DFT results

We ran HSE06-D3(BJ)//r2SCAN+rVV10 on the reaction O-BCl2* + H2 → O-BHCl* + HCl (co-reactant's ligand exchange; following O-H* + BCl3 → O-BCl2* + HCl; the grafted B is bonded to one O of the surface) on α-cristobalite SiO2(101) surface with 4.9 single silanol groups/nm² (1.63 nm² cell) (remark: r2SCAN+rVV10 missed its lab check on barriers) and found that its activation energy from the adsorbed state is 1.57 eV, its E(TS) − E(separated reactants) is 1.48 eV, its reverse activation energy relative to the adsorbed products is 1.30 eV and its overall energy barrier including desorption (largest rise from any state to a subsequent one) is 1.57 eV.